PBE+D3(BJ) predicts that LiLaO$_{2}$ in P4/mmm, No. 123 has a lowest optical phonon frequency at Γ (imaginary shown as negative) of -239.3 cm-1.